Simulation summary

Formula; Case; Theory; Remark; Height of the crossing point above the initial-state minimum in the configuration coordinate diagram, electron capture at q = -1 [eV]; Marcus barrier for electron capture in charge state -1 [eV]
monoclinic HfO2; tin on the hafnium site neighboring hydrogen in an interstitial position (Sn_Hf–H_i), net spin moment: 0 μB for charge -1, 1 μB for charge -2, metastable defect configuration for charge -1; HISS; "one charge is never the lowest (negative U); the pair isn't bound at some charges; from an extrapolated curve; such barriers missed their lab check, and real ones can be far lower"; 0.05; 0.06